Computed values

| formula | symmetry | functional | result |
|---|---|---|---|
| DyPtP | P$\bar{6}$m2 | DFT-r2SCAN | G 53.0 GPa; Young's modulus E 141 GPa; Poisson's ratio σ 0.33; density 11.4 g/cm3; bulk modulus −V(∂P/∂V) 132 GPa; universal elastic anisotropy index 0.33 |
| Y$_{2}$WCoSi$_{2}$C | Cm | DFT-r2SCAN | G 67.6 GPa; Young's modulus E 173 GPa; Poisson's ratio σ 0.28; density 7.02 g/cm3; bulk modulus −V(∂P/∂V) 131 GPa; universal elastic anisotropy index 0.70 |
| C$_{10}$H$_{4}$N$_{4}$S$_{2}$ | P2$_{1}$/c | r2SCAN+rVV10 | n(C 2p) per atom summed over filled states 2.7; normalized first moment of the occupied C 2p projected density of states about the VBM -5.08 eV; n(H 1s) per atom summed over filled states 0.7; normalized first moment of the occupied H 1s projected density of states about the VBM -5.84 eV; n(N 2p) per atom summed over filled states 3.6; normalized first moment of the occupied N 2p projected density of states about the VBM -3.66 eV |
| Hf2VGe2 | P4/mbm | DFT-r2SCAN | absolute local spin moment on V including SOC 1.33 μ_B |
| YAgSe$_{2}$ | Cm | DFT-HSE06 | computed direct gap E$_{g}$^dir 2.38 eV; bandgap calculated with spin–orbit coupling (SOC) 1.49 eV |
| CeRuSn | C2/m | DFT-r2SCAN | formation energy -0.70 eV per atom |
| CeNiBr$_{6}$ | P$\bar{3}$1m | r2SCAN+U+rVV10 | valence-band separation E$_{v1}$ − E$_{v2}$ within the VBM spin channel 0.02 eV |
| ScCl3 | R-3 | r2SCAN+rVV10 | band-gap shift per unit pressure -173 meV/GPa; computed change in band gap per unit volumetric strain 2.71 eV; computed direct-gap volume deformation potential a$_{V}$ 1.16 eV; bulk modulus −V(∂P/∂V) 15.7 GPa |
| Y$_{5}$Te$_{5}$S$_{2}$ | C2/m | r2SCAN+rVV10 | n(Y 4d) per atom summed over filled states 1.9; n(Te 5s) per atom summed over filled states 1.7; occupied Te 5s band centre relative to E$_{F}$ -12.31 eV; n(Te 5p) per atom summed over filled states 4.6; occupied Te 5p band centre relative to E$_{F}$ -3.89 eV; n(S 3p) per atom summed over filled states 4.8 |
| Cu3Ni3Se8 | R-3m | DFT-r2SCAN | V/N 18.5 A^3/atom |
| La$_{2}$GeB$_{2}$O$_{8}$ | Pbcn | DFT-r2SCAN | valence-band separation E$_{v1}$ − E$_{v2}$ 0.00 eV |
| Ce$_{2}$Th$_{2}$Te$_{7}$ | Cm | r2SCAN+rVV10 | nearest-neighbour Ce–Te distance 3.13 angstrom; nearest-neighbour Th–Te distance 3.13 angstrom |